Calculated properties

At the r2SCAN level, the (10-14) surface of Ca2Hg9Zn8 (space group R-3m) shows a surface energy per unit area of 0.49 J m⁻².
According to r2SCAN, the (0001) surface plane of V$_{3}$Ta$_{2}$Si (space group P6$_{3}$/mmc) has a surface energy per unit area of 2.91 J m⁻².
At the r2SCAN level, the (111) surface plane of ordered Hg$_{0.5}$Cd$_{0.5}$P$_{2}$ (space group Pc) (remark: may be polar) shows a surface energy per unit area of 0.60 J m⁻².
At the r2SCAN level, the (010) surface plane of TaLaCa$_{2}$O$_{6}$ (space group P2$_{1}$) shows a surface energy per unit area of 1.23 J m⁻².
At the r2SCAN level, the (110) surface plane of Re$_{3}$AlO$_{12}$ (space group Ia$\bar{3}$) (remark: may be polar) shows a surface energy per unit area of 0.69 J m⁻².
According to r²SCAN+rVV10, the (102) surface of Tm3S4 (space group Pmmm) has a surface energy per unit area of 0.96 J m⁻².
According to r2SCAN, the (210) surface of Tl2In4Ga4Te19 (space group P-4) has a surface energy per unit area of 0.22 J m⁻².
At the r2SCAN level, the (0001) surface plane of Ta$_{4}$C$_{3}$ (space group R3m) shows a surface energy per unit area of 2.81 J m⁻².